With DFT (LDA), we obtain for a Cl-for-S substitution in CrS2 in Pa-3 (with 6.25% chlorine) a density of states within about 0.4 eV of the Fermi level of 0.466 states/eV per atom, a spin polarisation near the Fermi level of -35.10 %, a net spin moment of the cell of 17 μB and a largest spin moment on one atom of 2.419 μB.
Calculations on AuSr2 in I4/mcm with DFT-PBEsol yield a density of states within about 0.4 eV of the Fermi level of 0.789 states/eV per atom.
With DFT (r2SCAN), we obtain for a Ga-for-Si substitution in InLa2Si2 in P4/mbm (sublattice concentration 1/12) a density of states within about 0.4 eV of the Fermi level of 0.434 states/eV per atom.
Calculations on Ti4SnSiN2 in P-6m2 with DFT (r2SCAN) yield a density of states within about 0.4 eV of the Fermi level of 0.549 states/eV per atom.